Computed values

With RPBE, we obtain for an ordered substitutional alloy with Hf occupying 1/8 of the Ti sites in TiN (titanium nitride) (Fm$\bar{3}$m) (neutral Ti7HfN8 cell of symmetry Fm-3m) a mean a-axis lattice parameter in terms of the host cell of 4.319 angstrom.

Calculations on Br trapped at a vacancy of Al in Ru2Al3 (I4/mmm) (the lowest of the inequivalent Al sites) with r2SCAN+rVV10 on rescaled r2SCAN geometries (remark: not checked against measurements; the small cell strains the interstitial, raising its energy) yield a log₁₀ c$_v$ for 50% Br trapping at 100 °C (c$_v$ in vacancies per host atom) of -84.4, a log₁₀ c$_v$ for 50% Br trapping at 400 °C (c$_v$ in vacancies per host atom) of -47.1 and a log₁₀ c$_v$ for 50% Br trapping at 800 °C (c$_v$ in vacancies per host atom) of -29.8.

With r²SCAN, we obtain for a near-interface O vacancy in the nitrided SiO$_2$/4H-SiC system on the polar (0001) and (000-1) faces (2.1 Å into the amorphous SiO2 from interface 1, the Si face, (0001), of 4H-SiC against nitrided SiO2, total charge 0, reaction: Si-Si + HF → Si-F + H-Si) (remark: one path at one site in one model; an end point may not be fully relaxed; not checked against measurements) a formation energy of the initial state from the neutral site and gas-phase HF of -0.37 eV, an energy at the top of the minimum-energy path relative to the unreacted neutral site and isolated HF of 0.46 eV and a relative energy of the final state (zero: separated neutral site and HF gas molecule) of -2.85 eV.

Calculations on gaseous SiMe3(OiPr) (name: isopropoxytrimethylsilane) with binary-encounter-Bethe (BEB) theory on G0W0 levels//ωB97X-D3(BJ) (remark: not checked against measurements) yield a Maxwellian EII rate coefficient at kT_e = 2 eV of 3.7e-16 m³/s, a Maxwellian EII rate coefficient at kT_e = 3 eV of 3.6e-15 m³/s, a Maxwellian EII rate coefficient at kT_e = 5 eV of 2.7e-14 m³/s and a Maxwellian EII rate coefficient at kT_e = 10 eV of 1.5e-13 m³/s.

With PBEsol on r2SCAN geometries, we obtain for Au migration by the interstitial mechanism in Nb4N3 (I4/mmm) (remark: not checked against measurements) a migration energy in the (001) plane of 3.67 eV, an upper bound on the 3D migration barrier of 4.41 eV and a solution energy at the highest saddle point, relative to bulk Au of 8.73 eV.

Calculations on a Zn atom (bonded to 4 O; 3.39 Å from the defect) at an O vacancy (charge 0; the missing O was bonded to 1 In and 3 Zn; nearest metals Zn at 1.5 Å, Zn at 1.7 Å, Zn at 1.8 Å, In at 2.8 Å and In at 2.9 Å) in amorphous In-Zn-O with In:Zn = 1:2 with HSE06 on r2SCAN geometries (remark: such values missed their lab check; a learned potential made the glass) yield a ⁶⁷Zn quadrupolar coupling constant C_Q of 16.7 MHz.

With r2SCAN-D4//ωB97X-D3(BJ), we obtain for the gas-phase oxidative addition Rh(Me-amd)(CO)2 + PH3 → RhH(Me-amd)(PH2)(CO)2 (Me-amd: N,N'-dimethylacetamidinate) (remark: the same calculation in ωB97M-V missed its lab check on transition metals' reaction enthalpies) a ΔH$_{rxn}$ at 298 K of 0.5 kJ/mol.

Calculations on the etch step (*Ge)SiI3 + HCl(g) → *GeH + SiI3Cl(g) (HCl breaking the last Si-Ge back bond) on Ge(111):H (1 H per top Ge) (cell area 1.25 nm²) with transition-state theory on HSE06-D3(BJ)//r2SCAN+rVV10 (remark: r2SCAN+rVV10 missed its lab check on barriers) yield a log10 of the reaction rate per free site in s⁻¹ from the gas phase at 1 Torr and 25 °C of -29.5, a log10 of the reaction rate per free site in s⁻¹ from the gas phase at 1 Torr and 250 °C of -15.6, a log10 of the reaction rate per free site in s⁻¹ from the gas phase at 1 Torr and 600 °C of -8.0, a log base 10 of the per-second reaction rate constant of the adsorbed species at 25 °C of -24.7, a log base 10 of the per-second reaction rate constant of the adsorbed species at 250 °C of -9.1 and a log base 10 of the per-second reaction rate constant of the adsorbed species at 600 °C of -0.7.

Calculations on a complex of substitutional aluminum on the silicon site and substitutional titanium on the hafnium site in hafnon (hafnium silicate) (charge 0, spin 1/2, about Cs symmetry, nucleus: O with 1 Si at 1.63 Å and 2 Hf at 2.11 to 2.29 Å, 2.85 Å from the atom with the most spin, mean of 2 alike) with r2SCAN on HSE06 geometries yield a Voronoi spin population of the atom of 0.025 electrons.

With r2SCAN+rVV10, we obtain for a single Fe adatom on monolayer h-BN (unreacted on the surface) (remark: this method missed its lab check) an adatom binding energy E$_b$, free-atom reference (positive = bound) of 0.39 eV.

With r²SCAN, we obtain for Mg$_\text{i}$ diffusion in Mo$_2$N (dimolybdenum nitride) (I4$_1$/amd) a Bader charge on Mg in the most stable configuration of 1.57 e, a Mg magnetic moment in the lowest-energy configuration of 0 μB, a defect relaxation volume in the ground state of 18.9 Å3, a shortest Mg-N distance in the lowest-energy state of 2.20 angstrom and a shortest Mg-Mo distance in the lowest-energy state of 2.34 angstrom.

With PBEsol on HSE06 geometries, we obtain for a complex of substitutional boron on the silicon site and substitutional hafnium on the silicon site in low quartz (silica) (charge 0, spin 1/2, about C1 symmetry, nucleus: Si with 4 O at 1.60 to 1.65 Å, 3.02 Å from the atom with the most spin) a Voronoi spin population of the atom of 0.001 electrons.

Calculations on the reaction CH3CH2I* → CH2CH2I* + H* on Ir(111) precovered with 3.1 acac per nm² (1.61 nm² cell, acac: acetylacetonate) with RPBE//rev-vdW-DF2 (remark: the layer has a lower arrangement that the search missed; the barrier may be too high, as the path starts above the reactants' lowest state; the layer rearranges into a higher form than its reference, and a lower one may exist; the search may have missed a lower arrangement of the layer; it binds differently on the clean surface; the clean surface's cell may differ in width) yield a change in transition-state energy from the clean surface, with both energies relative to the gas of 2.41 eV.

Calculations on the band of the antisymmetric W-O stretch of O bonded to Ga and W (mixed with the Ga-O stretch of O bonded to Ga and W; one mode per cell) at the reacting site after the step O-H* + O-WF5* → (O)2WF4* + HF (earlier: WF6 binds at O-H and loses F as HF) on amorphous InGaZnO$_4$ slab bearing 6.9 OH per square nanometer of surface (1.2 nm² surface cell) with rev-vdW-DF2 (remark: such values missed their lab check in r2SCAN+rVV10; one small patch, and a learned potential made the glass; the product may have lower forms) yield a vibrational frequency in the harmonic approximation of 777 cm-1.

Calculations on the reactant complex of the gas-phase protolysis Pt(MeCp)(CH3)2Cl + HCl → Pt(MeCp)(CH3)Cl2 + CH4 (multiplicity: singlet) with ωB97M-V//ωB97X-D3(BJ) (remark: not checked against measurements) yield a ΔH(298 K) relative to separated reactants of -33.9 kJ/mol.

Calculations on aqueous-phase silicon–nitrogen bond hydrolysis assisted by H$_2$SO$_4$ in silicon nitride modeled as the SiF$_3$-NHSiH$_3$ cluster (1 M pre-complexed etchant, +3 explicit H2O, associative route) with ωB97M-V/C-PCM//B3LYP-D4 (remark: this method missed its lab check; the change with temperature is unreliable; rough, as its top isn't a saddle; ωB97M-V's Si-N barriers are far below those from measured etch rates) yield a log10 of the per-bond transition state theory rate in s⁻¹ at 80 °C with 1 M preformed etchant complex of 3.6 and a log10 of the per-bond transition state theory rate in s⁻¹ at 160 °C with 1 M preformed etchant complex of 3.4.